Calculated properties

We ran r2SCAN+rVV10 on tetragonal (P42/nmc) HfO2 with Sc on 6.25% of the cation sites and Ta on 6.25% of the cation sites (stress-free, one quasi-random Hf28Sc2Ta2O64 cell) and found that its CN_eff(O) is 3.2 and its mean bond length of oxygen atoms is 2.123 angstrom.
When the etch step (*N)SiF3 + HF(g) + HF(g) → *NH + HF(g) + SiF4(g) (HF breaking the last Si-N back bond, with a second HF as the proton's relay; once the site has reacted with 2 HF) on amorphous Si₃N₄ surface bearing 4.3 fluorine atoms and 4.3 NH groups per square nanometer (surface Si with pre-reaction bonds to F of 1.57, 1.57 and 1.58 Å and to N of 1.68 Å, of which the 1.68 Å one breaks, lateral cell area 1.16 nm²) is calculated with rev-vdW-DF2//r2SCAN+rVV10 (remark: not checked against measurements; a lower adsorbed state, with the proton already passed, may exist; one patch of a glass that a learned potential made; one site of one small amorphous model; the reference surface relaxed to a lower form; the surface is metastable, as it has a lower form), the total adsorption energy of the two co-adsorbed reactants (negative for exothermic adsorption) is -0.95 eV.
When SOCl2 adsorbed on a free monolayer of MoS2 (coverage 0.72 per nm², intact) is calculated with r2SCAN+rVV10 (remark: not checked against measurements), the adsorption energy E_ads (negative = exothermic) is -0.36 eV.
We ran B2GP-PLYP-D3(BJ)//ωB97X-D3(BJ) on the gas-phase dissociation AuCl(PMe3) → AuCl + PMe3 (remark: not checked against measurements) and found that its bond dissociation energy (BDE) at 0 K is 3.30 eV.
When wurtzite AlN with Ge on 6.25% of the cation sites and compensating vacancies on 2.08% of the cation sites (stress-free, one quasi-random Al44Ge3N48 cell, single domain) is calculated with DFT-PBEsol (remark: the same calculation in r2SCAN+rVV10 missed its lab check), the d33 piezoelectric coefficient is 6.6 pm/V, the d31 piezoelectric coefficient is -2.8 pm/V, the d15 piezoelectric coefficient is -3.2 pm/V and the substrate-clamped piezoelectric response d33,f along c is 4.90 pm/V.
When the point defect Sb_Al in rhombohedral aluminum trifluoride is calculated with r2SCAN with HSE06 band edges (remark: such peaks were too low in GaN), the peak emission energy Eem for electron capture at charge +1 (if radiative) is 4.44 eV.
We ran HISS on the point defect Te_O in m-hafnium dioxide (O site, CN = 4 (Hf), d_avg = 2.20 Å, M = 1 μB (q = +3), 0 μB (q = +2), metastable at q = +2) (remark: it has rearranged away from the named sites; one charge is never the lowest (negative U); such values missed their lab check) and found that its vertical emission energy for radiative capture of an electron by the defect in charge state +3 is 2.22 eV and its vertical optical ionization energy, electron to the conduction band, initial charge state +2 is 4.95 eV.
We ran DFT-r2SCAN on a Zn atom (bonded to 4 O; 2.76 Å from the defect) at an O vacancy (charge 0; the missing O was bonded to 1 Ga and 2 Zn; nearest metals Ga at 1.6 Å, Zn at 1.6 Å, Zn at 2.8 Å, Zn at 3.0 Å and Zn at 3.3 Å) in amorphous In-Ga-Zn oxide (In:Ga:Zn = 2:1:1) (remark: such values missed their lab check; a learned potential made the glass) and found that its ⁶⁷Zn NMR quadrupolar coupling parameter C_Q is 19.8 MHz and its electric field gradient asymmetry parameter is 0.75.
We ran RPBE ΔSCF on r2SCAN+rVV10 geometries on a Sn atom (bonded to 4 N, and to Ni of the surface) of intact adsorbed Sn(NMe2)4 on pristine NiAl(110) (surface coverage 1.08 nm⁻²) (remark: not checked against measurements; partly dissociated, with a bond stretched by over 18%) and found that its core-level Sn 3d5/2 binding-energy shift (relative to Sn bonded to 4 N in gaseous Sn(NMe2)4, after adding the adsorbate-free surface's work function) is -0.93 eV.
We ran r2SCAN on PBEsol geometries on randomly placed P atoms on Ru sites in Ru in P63/mmc (12.0 per 100 lattice sites) and found that its rough proportion of the projected density of states (PDOS) at the Fermi energy due to ruthenium is 99 % and its rough proportion of the projected density of states (PDOS) at the Fermi energy due to phosphorus is 1 %.
We ran RPBE//rev-vdW-DF2 on Si-terminated hexagonal MoSi₂(101̄1) covered with atomic nitrogen (1.07 nm² of surface per periodic cell) (remark: not checked against measurements; the surface itself rearranges) and found that its integral formation energy per adsorbate at 14.1 nm⁻², referred to gaseous N₂ is -0.51 eV.
When the H-transfer step from adsorbed CHCHCHCHCH to the W(110) surface, CHCHCHCHCH* → CHCHCHCHC* + H* is calculated with harmonic transition-state theory on RPBE//rev-vdW-DF2, the log10 of the rate constant of the forward reaction in s⁻¹ at 200 °C is 10.4, the log10 of the rate constant of the forward reaction in s⁻¹ at 300 °C is 10.9, the log10 of the rate constant of the forward reaction in s⁻¹ at 400 °C is 11.3 and the base-10 logarithm of the per-site reverse rate constant in s⁻¹ at 300 °C and unit coverages is 4.3.
When the aqueous equilibrium [Ru(H2O)6]²⁺ + C3H4N2 ⇌ [Ru(C3H4N2)(H2O)5]²⁺ + H2O (ligand, in any protonation state: imidazole) is calculated with LC-ωPBE-D3(BJ)/SMD//B3LYP-D4 with no outer waters (remark: the same calculation in ωB97M-V/SMD missed its lab check; the method's mean absolute error on like measurements is 8.8 log units), the binding constant expressed as log10 K at 25 °C is 10.8.
We ran PBEsol ΔSCF on r2SCAN geometries on Si_Ge-Oᵢ in diamond-cubic germanium (at the measured lattice, charge 0, atom: Ge with 1 O at 1.79 Å and 3 Ge at 2.42 Å, 1.8 Å from the defect) (remark: such values missed their lab check; one k-point can split like atoms by about 0.3 eV; it made Ge-O's shifts about four times too small) and found that its Ge 2p core-level binding energy shift from the defect-free crystal is 0.32 eV.
We ran r2SCAN+rVV10 on a 2-atom Ta cluster on bare θ-TaN(0001), ending in Ta (lowest form found, unreacted with the surface) (remark: this method missed its lab check; the program warned about an electronic state; the slab's magnetism may be an artefact) and found that its per-atom dissociation energy of the supported cluster into isolated adatoms is 0.33 eV, its single-atom removal energy, referenced to an isolated adatom on the surface is 0.65 eV, its formation energy per metal atom (reference: bulk metal) is 0.93 eV and its binding energy per atom relative to free atoms (positive = bound) is 7.38 eV.
We ran r2SCAN+rVV10 on a C atom (in C12H34N4Zr; bonded to 2 H, N and C; one of 4 alike) of reacted Zr(NEtMe)4 (turned into C12H34N4Zr (with H2 from the slab, on O)) on amorphous SiO₂ bearing 4.1 OH groups per square nanometer (surface coverage 0.69 nm⁻²) (remark: one small patch, and a learned potential made the glass; the surface is metastable, as it has a lower form; other products may be lower) and found that its carbon–hydrogen bond length is 1.10 angstrom, its carbon–nitrogen bond length is 1.46 angstrom, its length of the C–C bond is 1.53 angstrom and its perpendicular height above the outermost heavy atom of the adsorbate-free substrate is 1.1 angstrom.
We ran r2SCAN+rVV10//rev-vdW-DF2 on the reaction RhCp(CO)2(g) + 5/2 N2H4(g) → Rh(s) + 5 HCN(g) + 2 CO(g) + 5 H2(g) (remark: this method missed its lab check, putting depositions too far uphill) and found that its electronic energy change of the reaction, ΔE is 7.50 eV, its free energy of reaction, ΔGr, at 200 °C and a partial pressure of 1 bar for each gas is 0.28 eV, its free energy of reaction, ΔGr, at 300 °C and a partial pressure of 1 bar for each gas is -0.91 eV and its free energy of reaction, ΔGr, at 400 °C and a partial pressure of 1 bar for each gas is -2.11 eV.
When the gas-phase dissociation SbCl2(OEt)⁻ → SbCl(OEt) + Cl⁻ is calculated with ωB97M-V//ωB97X-D3(BJ) (remark: not checked against measurements), the D(0 K) is 1.45 eV.
When SiF₂CH₃ dissociation into CH₃ and SiF₂ on the Si-terminated (011) surface of MnP-type RhSi (lattice axes b < a < c) is calculated with rev-vdW-DF2, the stretched C-Si bond length in the TS geometry (bond breaking) is 2.18 angstrom, the ν‡ (magnitude of the imaginary frequency, fixed slab) is 94 1/cm, the net QTAIM charge on the adsorbate in the transition state is -0.07 e and the zero-point vibrational energy correction to the forward reaction barrier is -0.02 eV.
When an O atom (bonded to 2 In, 1 Ga and 1 Zn; 2.82 Å from the defect) at interstitial H (charge +1; as a hydroxyl; nearest metals Ga at 2.4 Å, In at 2.6 Å, In at 2.9 Å, Zn at 3.0 Å and Ga at 3.1 Å) in a-InGaZnO (In:Ga:Zn = 2:3:1) is calculated with DFT-r2SCAN (remark: such values missed their lab check; a learned potential made the glass; includes a lasting rearrangement of the glass), the NQCC C_Q for ¹⁷O is 1.89 MHz and the electric field gradient asymmetry parameter is 0.53.
When aluminum-doped tetragonal HfO₂ (P42/nmc), 6.25% of cation sites, with O vacancies on 1.56% (compensating) plus 3.12% (uncompensated) of O sites (relaxed lattice parameters and positions (zero stress), one Hf₃₀Al₂O₆₁ SQS, no configurational averaging) is calculated with DFT-r2SCAN (remark: not checked against measurements; the tetragonal cell is distorted, and is tetragonal only on average), the minimum pseudocubic lattice parameter is 5.047 angstrom, the intermediate pseudocubic lattice parameter is 5.051 angstrom and the longest pseudocubic axis is 5.164 angstrom.
We ran ωB97M-V//ωB97X-D3(BJ) on the gas-phase dissociation HfCl4(PMe3) → HfCl3(PMe3) + Cl (remark: not checked against measurements) and found that its bond dissociation energy (BDE) at 0 K is 5.09 eV.
We ran transition-state theory on optB88-vdW//r2SCAN+rVV10 (no better than guessing on published processes) on the initial uptake of bis(ethylcyclopentadienyl)ruthenium after the inhibitor acetic acid (100 Pa; a layer with a one-molecule gap in each cell wherever it stays, which leaves SiOCH with none) on bare Cu(111) against SiOCH (modelled by methylated amorphous SiO₂ with 2.8 Si-CH₃ and 1.4 OH per nm²) (precursor partial pressure 10 Pa) (remark: r2SCAN+rVV10 missed its lab check on sticking probabilities; first steps on ideal surfaces, not a film's selectivity; one patch of a glass that a learned potential made; the slab may have a lower form; this approach missed its lab check on selectivity; uptake on Cu(111) is rough; uptake on SiOCH may be too high) and found that its log10 of the relative uptake rate on Cu(111) versus SiOCH at 250 °C is 1.1 and its log10 of the relative uptake rate on Cu(111) versus SiOCH at 350 °C is 0.3.
We ran r2SCAN+rVV10//rev-vdW-DF2 on cyclo[C(CH2CH3)CH2CH2CH2CH] adsorbed on Ni/Si-terminated NiSi(010) (axes b < a < c) (remark: the same calculation in rev-vdW-DF2 missed its lab check) and found that its E_ads (negative if bound) is -2.27 eV and its E_form using CH₄ gas and H₂ gas as references is 4.39 eV.
We ran HSE06 on r2SCAN geometries on an O atom (bonded to 2 Ga and 1 Zn; 2.86 Å from the defect) at an O vacancy holding two H (charge +2; as one H on metal and a hydroxyl; the missing O was bonded to 1 Ga and 3 Zn; nearest metals Ga at 1.7 Å, Zn at 2.1 Å, Zn at 2.2 Å, Zn at 2.7 Å and Ga at 3.0 Å) in amorphous In-Ga-Zn oxide (In:Ga:Zn = 1:3:2) (remark: such values missed their lab check; a learned potential made the glass; includes a lasting rearrangement of the glass) and found that its NQCC C_Q for ¹⁷O is 5.87 MHz.
When the aqueous conversion of [Ti(C6H7O7)(OH)(H2O)3]²⁺ (distorted octahedral, singlet, ligand bound by 1 alcohol O and 1 carboxyl O, protonated at carboxyl O ×3) to [Ti(C6H8O7)(OH)2(H2O)3]²⁺ (octahedral, singlet, ligand bound by 1 carboxyl O, protonated at alcohol O and carboxyl O ×3) (balanced by liquid water; ligand, in any protonation state: citrate) is calculated with PBE0-D3(BJ)/SMD//B3LYP-D4 with no outer waters (remark: not checked against measurements), the change in standard Gibbs free energy at 25 °C is 34.9 kJ/mol.
When the reaction Ti(CH3)2Cl2* + H* → Ti(CH3)Cl2* + CH4* on Al-terminated γ-TiAl(110) is calculated with rev-vdW-DF2, the stretched Ti-C bond length in the TS geometry (bond breaking) is 2.26 angstrom, the r(C···H) of the newly forming bond in the transition structure is 1.57 angstrom, the ν‡ (magnitude of the imaginary frequency, fixed slab) is 1138 1/cm, the net QTAIM charge on the adsorbate in the transition state is -1.68 e and the zero-point vibrational energy correction to the forward reaction barrier is -0.04 eV.
We ran RPBE on r2SCAN geometries on the point defect Co_W in tungsten mononitride in Pm3̄m (remark: not checked against measurements) and found that its E_sol(Co), μ_Co = E_bulk(Co), μ_W = E_bulk(W) is 1.99 eV.
We ran r2SCAN+rVV10 on the reaction Si-O + H2 → Si-H + H-O of one molecule with one Si-O bond in amorphous SiOCN (hydrogen content 11 at.%, cell composition Si₄₀O₄₀N₁₈C₁₀H₁₄) (selected typical bond: 1.63 Å, target Si coordination: 3 O and 1 C, leaving O coordination: 2 Si, bond angle at that O: 160°, reported for the transition state) (remark: the glass is a bond-switching model) and found that its QTAIM charge of the attacked Si center is 3.04 e, its net atomic charge of the leaving O from Bader analysis is -1.51 e, its atoms-in-molecules (AIM) net charge of the molecule's attacking hydrogen is -0.68 e and its partial charge (Bader) on the transferred H is 0.63 e.
We ran r2SCAN+rVV10//rev-vdW-DF2 on the reaction MoH2(EtCp)2(g) + 28/3 O3(g) → Mo(s) + 14 CO2(g) + 10 H2(g) (remark: this method missed its lab check, putting depositions too far uphill) and found that its electronic energy change of the reaction, ΔE is -69.55 eV, its free energy of reaction, ΔGr, at 200 °C and a partial pressure of 1 bar for each gas is -79.05 eV, its free energy of reaction, ΔGr, at 300 °C and a partial pressure of 1 bar for each gas is -80.77 eV and its free energy of reaction, ΔGr, at 400 °C and a partial pressure of 1 bar for each gas is -82.50 eV.
When a surface O atom (bonded to 2 Zn, and to Si of the adsorbate; accepting an H bond from O; 0.8 Å below the adsorbate-free surface's top heavy atom) beside intact adsorbed SiF4 on amorphous InGaZnO₄ bearing 6.9 OH groups per square nanometer (surface coverage 0.86 nm⁻²) is calculated with r2SCAN on r2SCAN+rVV10 geometries (remark: one small patch, and a learned potential made the glass; the surface is metastable, as it has a lower form; a bond of the surface opens), the initial-state Bader charge of O (no core hole) is -1.46 e and the final-state partial charge on O from Bader analysis, including the charge of the core hole is -0.87 e.
When MgZn2-type ZrRe₂ is calculated with DFT-r2SCAN, the lattice constant a is 5.273 angstrom and the c-axis length is 8.655 angstrom. As measured, ZrRe2 (P63/mmc) has a = 5.262, c = 8.593 Å (MgZn2 type (C14), X-ray diffraction).